First-principles data

With DFT-PBE, we obtain for Mg3PbS4 [Pm-3m] a lowest ω_opt(Γ) (< 0 if imaginary) of 68.35 1/cm.

Calculations on ordered ZnS₀.₅Se₀.₅ [P3m1, #156] with DFT-PBE yield a lowest ω_opt(Γ) (< 0 if imaginary) of 60.51 1/cm.

Calculations on antiperovskite Ca₃SnO [Pm3̄m, #221] (under +6.75% shear between [001] and [110]) with DFT-r2SCAN yield a lowest ω_opt(Γ) (< 0 if imaginary) of 93.26 1/cm.

Calculations on the Re-Fe-Cu compound Re₂FeCu [Pmm2, #25] with MACE-MPA-0 (machine-learned potential) yield a lowest ω_opt(Γ) (< 0 if imaginary) of 61.50 1/cm.

With PBE+D3(BJ), we obtain for antimony telluride [R3̄m, #166] ((0001)-plane biaxial strain: +1%) a lowest ω_opt(Γ) (< 0 if imaginary) of 52.19 1/cm.

Calculations on TaSiCSn [P3m1, #156] with MACE-MPA-0 (machine-learned potential) yield a lowest ω_opt(Γ) (< 0 if imaginary) of -40.71 1/cm.

With SevenNet-0+D3(BJ) (machine-learned potential), we obtain for indium arsenate [P3₁21, #152] a lowest ω_opt(Γ) (< 0 if imaginary) of 18.89 1/cm.

With DFT-r2SCAN, we obtain for the Cu-Co-Al compound CuCoAl₂ [Fm3̄m, #225] a lowest ω_opt(Γ) (< 0 if imaginary) of 167.2 1/cm.

With DFT-PBE, we obtain for ordered In₀.₂₅Al₀.₇₅As [P4̄3m, #215] (uniaxial strain ∥ [001]: +0.75%) a lowest ω_opt(Γ) (< 0 if imaginary) of 68.59 1/cm.

With DFT-PBE, we obtain for rock-salt TiN [Fm-3m] (+3% uniaxial strain along [001]) a lowest ω_opt(Γ) (< 0 if imaginary) of 417.6 1/cm.

Calculations on Ru₂CoNiSi₈ (ruthenium cobalt nickel silicide) [R3m, #160] with MACE-MPA-0 (machine-learned potential) yield a lowest ω_opt(Γ) (< 0 if imaginary) of 56.10 1/cm.

With PET-OMat-S (machine-learned potential), we obtain for CdSnPBi [R3m, #160] a lowest ω_opt(Γ) (< 0 if imaginary) of 38.79 1/cm.

Calculations on the Co-Ni-Al compound CoNiAl₂ [P4/mmm, #123] (P = 12 GPa) with DFT (LDA) yield a lowest ω_opt(Γ) (< 0 if imaginary) of 211.1 1/cm.

With MACE-MPA-0 (machine-learned potential), we obtain for ordered Pb₂ZnSe₂Te₀.₅S₀.₅ [Amm2, #38] a lowest ω_opt(Γ) (< 0 if imaginary) of -119.1 1/cm.

Calculations on ordered MgS₀.₇₅Te₀.₂₅ [Cm, #8] with PET-MAD-S 1.6 (machine-learned potential) yield a lowest ω_opt(Γ) (< 0 if imaginary) of 61.04 1/cm.

Calculations on an isolated sheet of indium monotelluride with DFT-PBEsol yield a lowest ω_opt(Γ) (< 0 if imaginary) of 31.42 1/cm.

With GFN1-xTB (tight binding), we obtain for ordered Ga₀.₅Al₀.₅As [P3m1, #156] ((0001)-plane biaxial strain: -0.8%) a lowest ω_opt(Γ) (< 0 if imaginary) of 42.56 1/cm.

With PET-OMat-S (machine-learned potential), we obtain for CuAu-ordered Ga₀.₅Al₀.₅N [P4̄m2, #115] (uniaxial strain ∥ [001]: -2%) a lowest ω_opt(Γ) (< 0 if imaginary) of 255.0 1/cm.

With DFT-PBE, we obtain for delafossite silver aluminate [R3̄m, #166] a lowest ω_opt(Γ) (< 0 if imaginary) of 92.74 1/cm.

Calculations on V₂STe₂ [P6̄m2, #187] with PET-OMat-S (machine-learned potential) yield a lowest ω_opt(Γ) (< 0 if imaginary) of 79.04 1/cm.

With PET-MAD-S 1.6+D3(BJ) (machine-learned potential), we obtain for Bi₃Te₂Se [P3m1, #156] a lowest ω_opt(Γ) (< 0 if imaginary) of 15.24 1/cm.

With PET-OMat-S (machine-learned potential), we obtain for half-Heusler HfNiSi a lowest ω_opt(Γ) (< 0 if imaginary) of 241.4 1/cm.

Calculations on tetragonal tungsten disilicide [I4/mmm, #139] ((100)-plane biaxial strain: -1.5%) with DFT-PBEsol yield a lowest ω_opt(Γ) (< 0 if imaginary) of 271.6 1/cm.

Calculations on Sr₂ZnMoO₆ (strontium zinc molybdenum oxide) [Fm3̄m, #225] (P = 2.5 GPa) with DFT-PBE yield a lowest ω_opt(Γ) (< 0 if imaginary) of -142.3 1/cm.

Calculations on GeTiO₄ [F4̄3m, #216] ((001) plane strained biaxially by -4.5%, remaining dimensions unchanged) with DFT-PBE yield a lowest ω_opt(Γ) (< 0 if imaginary) of -190.0 1/cm, a mean clamped-ion dielectric constant of 2.581, a directionally averaged long-wavelength refractive index of 1.607 and a birefringence (ne − no) of 0.029.

Calculations on a sheet of MoTe2 (-1% biaxial strain in its plane) with DFT (LDA) yield a lowest ω_opt(Γ) (< 0 if imaginary) of 119.8 1/cm.

Calculations on a sheet of AlCl3 with DFT-r2SCAN yield a lowest ω_opt(Γ) (< 0 if imaginary) of 113.4 1/cm.

Calculations on AuCr2GaO4 [C2/m] with DFT-PBEsol (remark: not the ground state) yield a lowest ω_opt(Γ) (< 0 if imaginary) of 54.82 1/cm.

With DFT-PBEsol, we obtain for an isolated sheet of CaH₂O₂ (biaxial strain ε∥ = -1.5%) a lowest ω_opt(Γ) (< 0 if imaginary) of 248.1 1/cm.

Calculations on Ga2Al2SbAs3 [P-4m2] with DFT-PBEsol yield a lowest ω_opt(Γ) (< 0 if imaginary) of 58.25 1/cm.

Calculations on fluorite-type CoSi2 [Fm-3m] with DFT-r2SCAN yield a lowest ω_opt(Γ) (< 0 if imaginary) of 339.6 1/cm.

With vdW-DF-C09, we obtain for silicon ditelluride [P3̄m1, #164] (keeping the VTe₂ lattice) a lowest ω_opt(Γ) (< 0 if imaginary) of 93.91 1/cm.